* GaN, Cd_Ga-Cd_Ga associate, spin magnetic moments of 3 and 2 μB in charge states +1 and 0, respectively: DD-r2SCAN (remark: the spin is unsure; such values missed their lab check) effective phonon energy at charge +1, +1/0 configuration coordinate 29 meV, Franck–Condon shift dFC in charge state 0, from the geometry of charge state +1 0.41 eV, Huang–Rhys factor in charge state 0, starting from the geometry of charge state +1 9.2, effective phonon energy at charge 0, +1/0 configuration coordinate 35 meV, full width at half maximum of the emission band at 0 K for electron capture at charge +1 0.35 eV
* in-plane Ti diffusion at the Ir(111)/TiN(111) coincidence interface (N-terminated TiN), commensurate 16:13 interface supercell, rotated 13.9°, TiN strained 0.8%/0.8%: r2SCAN (remark: this method missed its lab check; an idealized interface) titanium interstitial or interstitialcy migration barrier in the [-101] direction 2.36 eV, titanium interstitial or interstitialcy migration barrier in the [1-21] direction 2.36 eV
* a single F adatom on monolayer 1T-ZrS2: transition-state theory on PBEsol with r2SCAN+rVV10's prefactor (remark: the same calculation in r2SCAN+rVV10 missed its lab check on barriers) single-path hopping rate in the most favourable direction at 25 °C 7.6 s⁻¹, single-path hopping rate in the most favourable direction at 100 °C 1700 s⁻¹, single-path hopping rate in the most favourable direction at 250 °C 860000 s⁻¹, single-path hopping rate in the most favourable direction at 400 °C 2.7e+07 s⁻¹
* monoclinic ZrO2 in P2_1/c, monoclinic, Ge_Zr-O_i associate, charge +1, spin 1/2, about C1 symmetry, nucleus: O with 1 O at 1.32 Å, 1 Ge at 1.97 Å and 2 Zr at 2.56 to 2.83 Å, part of the defect, 1.32 Å from the atom with the most spin: r2SCAN on HSE06 geometries ¹⁷O quadrupolar coupling constant CQ -12.4 MHz, ∫(ρ↑ − ρ↓) dV over the atom's Voronoi cell 0.421 electrons
* bulk AlSb (F-43m) in which 3.12% of the aluminum sites are occupied by germanium (impurity density 5.4×10²⁰ cm⁻³), periodically arranged neutral impurities, cell dimensions from r2SCAN+rVV10 for the undoped crystal, no spin-orbit interaction: r2SCAN (remark: not checked against measurements) total moment μ_tot per dopant 0.26 Bohr magnetons, magnetic moment of the germanium atom 0.03 Bohr magnetons, magnetic moment on the neighbours of Ge 0.10 Bohr magnetons
* a-In–Ga–Zn–O with cation ratio In:Ga:Zn = 1:3:6, O atom (bonded to 1 Ga and 3 Zn; 2.81 Å from the defect) at an O vacancy with one H 2.9 Å away (charge -1; as H on metal; the missing O was bonded to 1 Ga and 3 Zn; the metals nearest to the vacant site are Zn at 1.7 Å, Ga at 1.7 Å, Zn at 1.7 Å, Zn at 2.6 Å and Zn at 2.9 Å): r2SCAN (remark: not checked against measurements; a learned potential made the glass; metals trap two of the electrons, and in HSE06 such forms are almost never as stable as charge +1; without the cell's charged background, about 0.2 eV higher per unit of positive charge; with the core hole its sign may differ) ΔEB(O 1s, initial state) with respect to the pristine-film O average 0.02 eV, O 1s binding energy shift in the initial-state approximation, relative to the same atom without the defect -0.05 eV
* AlI3 on the Al-terminated (10-11) surface of Ni2Al3: optB88-vdW//rev-vdW-DF2 (remark: the same calculation in rev-vdW-DF2 missed its lab check on binding energies; some starts fell apart, so it may be short-lived) ΔG of adsorption at 200 °C and a pressure of 10 Pa, harmonic adsorbate model -1.67 eV, ΔG of adsorption at 300 °C and a pressure of 10 Pa, harmonic adsorbate model -1.40 eV, ΔG of adsorption at 400 °C and a pressure of 10 Pa, harmonic adsorbate model -1.14 eV
* InAl3As4 in P-43m, cubic, K_In center, chemically ordered alloy: HSE06 shortest K–As bond length, q = +1 2.93 Å, distance of the K atom from the lattice site, charge +1 0.70 Å, shortest K–As bond length, q = 0 2.88 Å, distance of the K atom from the lattice site, charge 0 0.71 Å, shortest K–As bond length, q = -1 2.82 Å, distance of the K atom from the lattice site, charge -1 0.56 Å
* a-In–Ga–Zn–O with cation ratio In:Ga:Zn = 2:1:3, Zn atom (neighbours O at 1.99, 2.02 and 2.06 Å; H at 1.61 Å; nearest metal Zn at 2.69 Å; 1.61 Å from the defect) at an O vacancy holding one H (charge -1; as H on metal; the missing O was bonded to 2 In and 2 Zn; nearest metals In at 1.4 Å, In at 2.3 Å, Zn at 2.4 Å, Zn at 3.1 Å and Zn at 3.1 Å): HSE06 ΔSCF on r2SCAN geometries (remark: not checked against measurements; a learned potential made the glass; it may ionize in a larger cell; metals trap two of the electrons, and in HSE06 such forms are almost never as stable as charge +1; without the cell's charged background, about 0.2 eV higher per unit of positive charge) Zn 2p core-level shift (CLS) from the mean Zn binding energy in the pristine film 0.28 eV
* the aqueous cleavage of the Si-O bond of Si-OH at a corner of the cage Si4O6, whose other corners bear H (a cluster model of SiO2) by water, 3 further explicit waters, in pure water, associative path: ωB97M-V/C-PCM//B3LYP-D4 (remark: this method missed its lab check) Gibbs free energy change from the separated reactants to the product complex at 25 °C 16.4 kJ/mol
* intermediate of the gas-phase oxygen transfer Ir(CH2CHCH2)(CO)3 + N2O → IrO(CH2CHCH2)(CO)3 + N2, singlet, in which the incoming O or N is bound to a CO's carbon: r2SCAN-D4//ωB97X-D3(BJ) (remark: not checked against measurements) enthalpy at 298 K with respect to the infinitely separated reactants -197.8 kJ/mol
* a layer of atomic N on the stepped Mo(321) surface, 10.8 N atoms/nm²: rev-vdW-DF2 (remark: this method missed its lab check on pure metals) mean E_ads per N from NH3(g) with release of 3/2 H2(g), negative for exothermic adsorption -0.73 eV
* the reaction SiHCl3* → SiHCl2* + Cl* on Si-terminated tetragonal WSi2(112) precovered with 14.5 Si per nm², 1.24 nm² cell: harmonic transition-state theory on r2SCAN+rVV10//rev-vdW-DF2 (remark: the same calculation in rev-vdW-DF2 missed its lab check on clean surfaces' barriers; the surface itself rearranges; an adsorbed state may be short-lived; the search may have missed a lower arrangement of the layer; the saddle is mainly another motion than the bond's breaking) log10 of the site-normalized backward rate constant in s⁻¹ at unit coverages, 300 °C -4.5
* non-crystalline In-Ga oxide of metal composition In:Ga = 1:2, O atom (bonded to 1 In and 2 Ga; to 2 In and 1 Ga without the defect; 1.58 Å from the defect) at an O vacancy (charge +2; the missing O was bonded to 2 Ga; nearest metals Ga at 1.9 Å, Ga at 2.7 Å, Ga at 2.8 Å, In at 2.8 Å and Ga at 3.1 Å): HSE06 on r2SCAN geometries (remark: such values missed their lab check; a learned potential made the glass) C_Q(¹⁷O) 5.07 MHz
* NiAl(110) (clean surface), Cl atom (bonded to W) of intact adsorbed WCl6, θ = 1.08 nm⁻²: r2SCAN ΔSCF on r2SCAN+rVV10 geometries (remark: not checked against measurements; partly dissociated, with a bond stretched by over 18%; may be in another magnetic state; at best metastable, as a reacted form is lower) Cl 2p3/2 BE shift, initial-state part (adsorbate-free surface WF added, reference: Cl bonded to W in gas-phase WCl6) -1.48 eV
* six-coordinate site of α-AlF3(01-12), ligand transfer F* + Si(CH3)3(NMe2) → NMe2* + SiF(CH3)3, which hands NMe2 to a top Al atom (originally bonded to 6 F), 1.92 nm² supercell: rev-vdW-DF2//r2SCAN+rVV10 (remark: not checked against measurements) adsorption energy of the reactant in the initial state, negative when bound -1.19 eV, reaction energy from the separated reactants to the separated products 0.26 eV, reaction energy from the separated reactants to the adsorbed products, before desorption -1.13 eV, reaction energy of the product desorption step 1.39 eV, energy of the separated products relative to the separated reactants, in the most stable surface configuration found 0.08 eV